DFT results

formula & space group & case & theory & result \\
\hline
Al₃P₂As & #44 & - & LDA & longitudinal wave speed cL in a polycrystal 7.100 km s⁻¹; S-wave velocity of the polycrystalline material 4.024 km s⁻¹; elastic Debye temperature θD 484.9 K \\
CdHgS2 & Pmm2 & -3% biaxial strain in the (100) plane, other dimensions held & PBE & E(ε) − E(0) 19.63 meV/atom; average in-plane stress (tensile positive) -3.983 GPa \\